First-principles data

Calculations on a C atom (in C5H8O2; bonded to O and 2 C, and to C of the surface) of reacted acetylacetone (enol) (turned into C6H11O2 (with CH3 from the slab, on Si)) on α-cristobalite SiO2 (101) with a trimethylsiloxy grafting density of 2.4 nm⁻² and a surface OH density of 2.4 nm⁻² (0.61 nm⁻² coverage) with PBEsol ΔSCF on r²SCAN+rVV10 geometries (remark: its lab check passed, but had no case like this; one of several forms of this termination; other products may be lower) yield a core-level C 1s binding energy (from the vacuum level of the adsorbate-free surface, calibrated to one measured line) of 291.51 eV.
With HSE06 ΔSCF on r²SCAN+rVV10 geometries, we obtain for a C atom (in C6MoO6; bonded to O and Mo; 4.0 Å above the adsorbate-free surface's top heavy atom) of reacted Mo(CO)6 (turned into C6H2MoNO6 (with NH2 from the slab, on Si)) on amorphous Si3N4 surface with 4.3 NH2 and 4.3 NH groups per nm² (0.86 nm⁻² coverage) (remark: its lab check passed, but had no case like this; one small patch, and a learned potential made the glass; the surface is metastable, as it has a lower form; other products may be lower) a core-level C 1s binding energy (from the vacuum level of the adsorbate-free surface, calibrated to one measured line) of 290.78 eV.